First-principles data

Within r2SCAN meta-GGA, Li6TaNb4VCo6Al6 (P1) is found to have a mean distance from V to its 14 nearest neighbours of 2.712 Å.
Within r2SCAN meta-GGA, Ti2VPt (#40) is found to have a mean distance from V to its 14 nearest neighbours of 2.867 Å.
Within DFT (PBEsol), VCr2Pd (#40) is found to have a mean distance from V to its 14 nearest neighbours of 2.709 Å.
Ti5VAg8 (#65) was studied in r2SCAN meta-GGA (remark: not the ground state; doubtful), where its mean distance from V to its 14 nearest neighbours equals 2.970 Å.